Simulation summary

Calculations on Si on Se's site in Ge4Se3S in P-1 (an ordered alloy, on the 2i site with 3 Ge neighbours at a mean 2.57 Å) with r²SCAN+rVV10 yield a Bader charge of the Si atom (defect charge +4) of 0.68 e, a Bader charge of the Si atom (defect charge +2) of 0.60 e, a Bader charge of the Si atom (defect charge 0) of -0.02 e and a Bader charge of the Si atom (defect charge -2) of -0.13 e. With r²SCAN+rVV10, we obtain for a neutral Si atom on As's site in adsorbate-free GaAs(111)A in its (2×2) phase (1.66 nm² cell) (remark: a carrier lies partly on the slab's underside) a Bader charge of the Si atom (in the second atomic layer (a fourfold site)) of -0.32 e, a Bader charge of the Si atom (in the second atomic layer (a threefold site)) of -0.09 e, a Bader charge of the Si atom (in the fourth atomic layer) of -0.17 e and a Bader charge of the Si atom (in the sixth atomic layer) of -0.16 e.